When VMnFeGa in F$\bar{4}$3m (+3.6% strain along the [111] axis, no transverse cell relaxation) is calculated with rVV10, the orbital part of the moment on the most strongly magnetic element is 0.033 Bohr magnetons, the E$_{strain}$ is 16.97 meV per atom and the uniaxial stress (tension positive) is 11.76 GPa. We ran PBEsol on MnCoGe in I4mm and found that its orbital part of the moment on the most strongly magnetic element is 0.013 Bohr magnetons, its polycrystalline Poisson's ratio ν (Hill average) is 0.340, its aggregate compressional wave velocity V$_{P}$ is 5.208 km/s, its polycrystalline transverse sound velocity is 2.562 km/s and its Θ$_{D}$ (elastic) is 377.9 K. We ran PBEsol on MnCo in Pm$\bar{3}$m and found that its orbital part of the moment on the most strongly magnetic element is 0.013 Bohr magnetons. We ran PBEsol on CoAg in R$\bar{3}$m (biaxially strained by +0.8% in the (0001) plane) and found that its orbital part of the moment on the most strongly magnetic element is 0.099 Bohr magnetons, its E$_{strain}$ is 1.773 meV per atom and its direction-averaged in-plane stress σ$_{ip}$ (positive for tension) is 2.588 GPa. We ran r²SCAN on Co$_{2}$B in I4/mcm (under biaxial strain of +2.4% in the (001) plane, other dimensions fixed) (remark: doubtful) and found that its orbital part of the moment on the most strongly magnetic element is 0.040 Bohr magnetons, its E$_{strain}$ is 19.58 meV per atom and its direction-averaged in-plane stress σ$_{ip}$ (positive for tension) is 14.09 GPa. We ran PBEsol on CoRu$_{2}$Sb in Fm$\bar{3}$m and found that its orbital part of the moment on the most strongly magnetic element is 0.141 Bohr magnetons. When Fe3Al in Fm-3m (-3.6% uniaxial strain along [111]) is calculated with r²SCAN (remark: doubtful), the orbital part of the moment on the most strongly magnetic element is 0.055 Bohr magnetons, the E$_{strain}$ is 10.11 meV per atom and the uniaxial stress (tension positive) is -9.593 GPa. We ran LDA on MoFe$_{2}$Pt in I$\bar{4}$m2 and found that its orbital part of the moment on the most strongly magnetic element is 0.059 Bohr magnetons. When FeCo$_{2}$Ni in I$\bar{4}$m2 (biaxially strained by +0.8% in the (001) plane) is calculated with LDA, the orbital part of the moment on the most strongly magnetic element is 0.054 Bohr magnetons, the E$_{strain}$ is 0.961 meV per atom and the direction-averaged in-plane stress σ$_{ip}$ (positive for tension) is 2.093 GPa. We ran r²SCAN on CrVNbN$_{3}$ in I4mm (remark: doubtful) and found that its orbital part of the moment on the most strongly magnetic element is -0.022 Bohr magnetons. We ran r²SCAN on Mn4SnC2As in P-6m2 (remark: not the ground state; doubtful) and found that its orbital part of the moment on the most strongly magnetic element is 0.011 Bohr magnetons. When CoCu in P3m1 is calculated with PBEsol, the orbital part of the moment on the most strongly magnetic element is 0.072 Bohr magnetons. We ran LDA on YCo$_{2}$P$_{2}$ in I4/mmm and found that its orbital part of the moment on the most strongly magnetic element is 0.027 Bohr magnetons, its polycrystalline Poisson's ratio ν (Hill average) is 0.232, its aggregate compressional wave velocity V$_{P}$ is 6.942 km/s, its polycrystalline transverse sound velocity is 4.102 km/s and its Θ$_{D}$ (elastic) is 575.0 K. We ran PBEsol on CoNi$_{2}$Al in P4/mmm (in the unit cell of CoNi$_{2}$Ga) and found that its orbital part of the moment on the most strongly magnetic element is 0.087 Bohr magnetons. We ran PBEsol on Mn3Sn in Fm-3m (-4.5% uniaxial strain along [001]) (remark: not the ground state; doubtful) and found that its orbital part of the moment on the most strongly magnetic element is 0.021 Bohr magnetons, its E$_{strain}$ is -120.4 meV per atom and its uniaxial stress (tension positive) is -3.038 GPa. We ran PBEsol on FeB in Cmcm (ε_[010] = +0.5%, uniaxial) and found that its orbital part of the moment on the most strongly magnetic element is 0.028 Bohr magnetons, its E$_{strain}$ is 0.229 meV per atom and its uniaxial stress (tension positive) is 1.773 GPa. When Cu3Au-type PtNi$_{3}$ (biaxially strained by +2% in the (111) plane) is calculated with PBEsol, the orbital part of the moment on the most strongly magnetic element is 0.026 Bohr magnetons, the E$_{strain}$ is 12.45 meV per atom and the direction-averaged in-plane stress σ$_{ip}$ (positive for tension) is 8.347 GPa. When LaMnSiN in P4/nmm is calculated with LDA, the orbital part of the moment on the most strongly magnetic element is 0.036 Bohr magnetons, the polycrystalline Poisson's ratio ν (Hill average) is 0.327, the aggregate compressional wave velocity V$_{P}$ is 6.087 km/s, the polycrystalline transverse sound velocity is 3.085 km/s and the Θ$_{D}$ (elastic) is 418.9 K. We ran PBEsol on MgCoIrSn in F$\bar{4}$3m and found that its orbital part of the moment on the most strongly magnetic element is 0.006 Bohr magnetons. When CoNiAgCu in Pmm2 (ε_[001] = -0.5%, uniaxial) is calculated with LDA, the orbital part of the moment on the most strongly magnetic element is 0.114 Bohr magnetons, the E$_{strain}$ is 0.205 meV per atom and the uniaxial stress (tension positive) is -0.941 GPa. When MnPd$_{2}$In in Fm$\bar{3}$m (under biaxial strain of +3% in the (001) plane, other dimensions fixed) is calculated with PBEsol, the orbital part of the moment on the most strongly magnetic element is 0.012 Bohr magnetons, the E$_{strain}$ is 23.90 meV per atom and the direction-averaged in-plane stress σ$_{ip}$ (positive for tension) is 7.731 GPa. We ran r2SCAN+rVV10 on Fe$_{2}$Sb$_{3}$ in R$\bar{3}$c (biaxially strained by -0.75% in the (0001) plane) (remark: doubtful) and found that its orbital part of the moment on the most strongly magnetic element is 0.098 Bohr magnetons, its E$_{strain}$ is 0.720 meV per atom and its direction-averaged in-plane stress σ$_{ip}$ (positive for tension) is -0.803 GPa. When MnPt2Al in Cmmm (+3% biaxial strain in the (010) plane) is calculated with rVV10 (remark: not the ground state), the orbital part of the moment on the most strongly magnetic element is 0.051 Bohr magnetons, the E$_{strain}$ is 12.23 meV per atom and the direction-averaged in-plane stress σ$_{ip}$ (positive for tension) is 3.471 GPa. When TiRuCoCu in Pmmm is calculated with LDA, the orbital part of the moment on the most strongly magnetic element is 0.084 Bohr magnetons. When CrCu$_{2}$ZnN in P4/mmm (biaxially strained by -1.5% in the (001) plane) is calculated with r²SCAN (remark: doubtful), the orbital part of the moment on the most strongly magnetic element is -0.014 Bohr magnetons, the E$_{strain}$ is 4.209 meV per atom and the direction-averaged in-plane stress σ$_{ip}$ (positive for tension) is -4.087 GPa. We ran PBEsol on V$_{2}$FeCo in P4/mmm and found that its orbital part of the moment on the most strongly magnetic element is 0.038 Bohr magnetons. When RbMnTe$_{2}$ in I$\bar{4}$m2 is calculated with LDA, the orbital part of the moment on the most strongly magnetic element is 0.096 Bohr magnetons. We ran LDA on Heusler MnFe$_{2}$Si (biaxially strained by -2% in the (001) plane) and found that its orbital part of the moment on the most strongly magnetic element is 0.012 Bohr magnetons, its E$_{strain}$ is 2.390 meV per atom and its direction-averaged in-plane stress σ$_{ip}$ (positive for tension) is -2.794 GPa. When Fe$_{2}$Al$_{3}$ in P$\bar{3}$m1 (in the unit cell of Fe$_{2}$Ga$_{3}$) is calculated with r²SCAN (remark: doubtful), the orbital part of the moment on the most strongly magnetic element is 0.059 Bohr magnetons. We ran WC on Fe$_{2}$Co in P$\bar{3}$m1 (biaxially strained by -1.2% in the (0001) plane) and found that its orbital part of the moment on the most strongly magnetic element is 0.064 Bohr magnetons. We ran WC on Co3Pd in P-6m2 and found that its orbital part of the moment on the most strongly magnetic element is 0.100 Bohr magnetons. We ran PBEsol on TiFe$_{3}$Al$_{2}$ in P4/mmm and found that its orbital part of the moment on the most strongly magnetic element is 0.032 Bohr magnetons, its polycrystalline Poisson's ratio ν (Hill average) is 0.266, its aggregate compressional wave velocity V$_{P}$ is 7.303 km/s, its polycrystalline transverse sound velocity is 4.126 km/s and its Θ$_{D}$ (elastic) is 599.7 K.